PtSnSe (space group P213), (001) surface, 12.7 Å film by DFT-PBE => average nearest-neighbor distance 2.547 Å, distance between the top and bottom atomic planes of the slab 11.08 Å, closest atom–atom distance 2.436 Å
Cd3SSe2 (space group P-3m1), Ga substituting for Cd (next to 6 Se), 1 in 12 by DFT-PBE => lattice parameter a 3.979 Å, length of lattice vector c 9.761 Å, doped-site bond distance d_avg, averaged over the 6 nearest neighbours 2.758 Å, ΔV_atom/V_atom -0.982 %